{"compound": "SrLaNi2P2", "space_group": "P-3m1", "method": "r²SCAN", "shear modulus G [GPa]": 48.9, "Young's modulus (Y) [GPa]": 125, "negative ratio of transverse to axial strain": 0.28, "calculated density [g/cm3]": 5.76, "bulk modulus B [GPa]": 95.3, "A^U": 0.11}